Calculated properties

In2Zn2CdO6 (R3m) / SevenNet-0 (machine-learned potential) / formation enthalpy -1.40 eV atom⁻¹
AlRhRuTa (I-4m2) / vdW-DF3-opt2 / formation enthalpy -0.68 eV atom⁻¹